First-principles data

diamond (C), substitutional Co dopant, charge -2, spin 3/2, about Td symmetry, nucleus: C with 3 C at 1.49 Å and 1 Co at 1.78 Å, 1.78 Å from the atom with the most spin, mean of 4 alike | DFT-HSE06 | smallest-magnitude principal component of the carbon-13 HFC tensor 5.97 MHz | ¹³C hyperfine tensor eigenvalue with the second-largest absolute value -10.7 MHz | ¹³C hyperfine principal value A_zz (largest in magnitude) -10.7 MHz | core polarisation term of the ¹³C isotropic HFCC -5.06 MHz